Calculations on monoclinic In3S4 (space group C2/m) with HSE yield a density of states within about 0.2 eV of the Fermi energy of 0.134 states/eV per atom and an energy per atom referenced to the Fd-3m structure of 3.33 meV atom⁻¹.
Calculations on cubic TiIr2Ge (space group Fm-3m) (on the lattice of FeIr2Ge) with vdW-DF2 yield a density of states within about 0.2 eV of the Fermi energy of 1.694 states/eV per atom and a mean magnitude of the group velocity on the Fermi surface of 2.096 10⁵ m/s.
With optPBE-vdW, we obtain for tetragonal TiAu4 (space group I4/m) (+2% biaxial strain in the (001) plane) (remark: doubtful: the average over energy may be far from the value at the Fermi level itself, and can even change the other way) a density of states within about 0.2 eV of the Fermi energy of 0.652 states/eV per atom.
Calculations on monoclinic Ca2Au2Cu3 (space group C2/m) (+2.4% uniaxial strain along [001]) with r²SCAN yield a density of states within about 0.2 eV of the Fermi energy of 0.297 states/eV per atom, an E_strain of 1.918 meV atom⁻¹ and a uniaxial stress (tension positive) of 1.497 GPa.
With vdW-DF-cx, we obtain for rhombohedral SrPdCuZn (space group R3m) a density of states within about 0.2 eV of the Fermi energy of 0.408 states/eV per atom and a mean magnitude of the group velocity on the Fermi surface of 6.587 10⁵ m/s.
Calculations on cubic Ti3SnO (space group Pm-3m) with GGA-PBEsol yield a density of states within about 0.2 eV of the Fermi energy of 1.268 states/eV per atom, a spin polarization around the Fermi energy of 3.81 %, a shear modulus (VRH average) of 33.99 GPa, a modulus of elasticity (Hill average) of 95.03 GPa, an elastic stiffness coefficient c11 of 180.7 GPa and an elastic stiffness coefficient c12 of 142.1 GPa.
Calculations on Hf3RhFe2Al3 (space group P-62m) with LDA+SOC yield a density of states within about 0.2 eV of the Fermi energy of 0.783 states/eV per atom.
With rVV10, we obtain for trigonal Mn2Rh3Ge (space group P-3m1) (at 3 GPa) a density of states within about 0.2 eV of the Fermi energy of 0.300 states/eV per atom, a spin polarization around the Fermi energy of 70.32 %, a highest spin magnetic moment among all atomic sites of 3.657 Bohr magnetons, a MAE per atom (> 0 for easy axis) of 0.025 meV atom⁻¹, a Ku of 0.280 MJ/m³ and an orbital moment of the most magnetic element of 0.026 Bohr magnetons.
With BEEF-vdW, we obtain for orthorhombic Cd2LaNi (space group Cmcm) a density of states within about 0.2 eV of the Fermi energy of 0.524 states/eV per atom.
With DFT-LDA, we obtain for trigonal CoMn (space group P3m1) (+2.4% biaxial strain in the (10-10) plane) a density of states within about 0.2 eV of the Fermi energy of 1.424 states/eV per atom, a mean magnitude of the group velocity on the Fermi surface of 2.438 10⁵ m/s, a spin polarization around the Fermi energy of -4.23 % and a highest spin magnetic moment among all atomic sites of 1.361 Bohr magnetons.
With DFT-LDA, we obtain for NiZn7 (space group Fm-3m) a density of states within about 0.2 eV of the Fermi energy of 0.268 states/eV per atom.
With OFR2, we obtain for Cs2WCl4I2 (space group I4/mmm) a density of states within about 0.2 eV of the Fermi energy of 1.391 states/eV per atom.